| crystal | symmetry | theory | calculated band gap [eV] |
|---|---|---|---|
| AgPbBrCl2 | P21/m | HSE | 3.31 |
| Ni$_{3}$PdPt$_{12}$ | P4/mmm, tetragonal | HSE | 0.00 |
| Rb2YMg3F12 | R-3m | HSE | 0.00 |
| Zn$_{5}$Bi | P6/mmm, hexagonal | r²SCAN | 0.00 |
| KLiSe$_{2}$ | I$\bar{4}$2d, tetragonal | HSE | 0.00 |
| Y$_{2}$Zr$_{24}$O$_{51}$ | Pmm2, orthorhombic | r²SCAN | 3.07 |
| MgIn$_{2}$TiO$_{6}$ | R3, rhombohedral | HSE | 4.34 |
| WFe$_{4}$Pd | F$\bar{4}$3m, cubic | r²SCAN | 0.00 |
| CsUO$_{2}$(SeO$_{3}$)Cl | P2$_{1}$/c, monoclinic | HSE | 4.10 |
| Tl$_{2}$NpO$_{2}$F$_{4}$ | C2/m, monoclinic | r²SCAN+U | 2.45 |
| Sr2NbMoO6 | P21/c | HSE | 1.44 |
| tetragonal EuVO$_{4}$ | I4$_{1}$/amd, tetragonal | HSE | 3.43 |
| LiV2O5 | Pnma | r²SCAN+U | 1.07 |
| Lu2FeS4 | Fd-3m | HSE | 2.03 |
| K2MgS2 | Ibam | HSE | 3.98 |
| LiPbAcS$_{3}$ | P2$_{1}$/m, monoclinic | r²SCAN+rVV10 | 2.33 |
| Rb$_{3}$MnCl$_{6}$ | P2$_{1}$/c, monoclinic | HSE | 1.74 |
| CsFe$_{2}$Cl$_{8}$ | C2/m, monoclinic | HSE | 0.00 |
| YCo$_{2}$RhB$_{2}$ | Cmmm, orthorhombic | r²SCAN | 0.00 |
| C$_{3}$H$_{3}$BrN$_{2}$ | P2$_{1}$/c, monoclinic | HSE | 5.22 |
| KRuIO$_{6}$ | P312, trigonal | HSE | 1.87 |
| Y$_{2}$CuGa$_{3}$ | P3m1, trigonal | r²SCAN | 0.00 |
| K$_{3}$GaBi$_{2}$ | Ibam, orthorhombic | HSE | 0.58 |
| chrysoberyl-type BeCr$_{2}$O$_{4}$ | - | HSE | 4.56 |